DFT results

r²SCAN+rVV10 gives the etch step (*O)SiF3 + HF(g) + NH3(g) → *OH + NH3(g) + SiF4(g) (HF breaking the last Si-O back bond, with NH3 as the proton's relay; once the site has reacted with 2 HF) on amorphous SiO2 with 4.1 OH per nm² (at a site where one Si atom starts bonded to F at 1.57, F at 1.57, F at 1.57, O at 1.59 Å, 1.45 nm² cell) (remark: one patch of a glass that a learned potential made; one site of one small amorphous model; the saddle covers only a later part of the step; the saddle may be that of another motion; the surface is metastable, as it has a lower form) a lower-bound estimate of the imaginary harmonic frequency at the transition state of 38 1/cm.